Computed values

| Formula | Symmetry | System | Method | Result |
|---|---|---|---|---|
| orthorhombic Ta₂VCN₂ | No. 38 | - | LDA | density of states within about 0.2 eV of the Fermi level 0.203 states/eV per atom |
| cubic ZrSiO₄ | No. 216 | (110)-oriented surface, 11.7 Å thick layer | PBE | ionization potential 5.53 eV |